Simulation summary

When monoclinic C10H8N3O6V [C2] is calculated with rVV10, the formation energy per atom is -0.6 eV atom⁻¹.

When tetragonal Ni3 Ru1 V2 [P4/mmm] is calculated with DFT (PBEsol), the formation energy per atom is -0.1 eV atom⁻¹.

When Cu2CdSiSe4 [Pmn21] is calculated with r2SCAN meta-GGA, the formation energy per atom is -0.5 eV atom⁻¹.

We ran BEEF-vdW on tetragonal Fe2 Mn1 Ni5 Pt2 [P4/mmm] (remark: doubtful: it includes the strain energy of another functional's geometry) and found that its formation energy per atom is 0.0 eV atom⁻¹.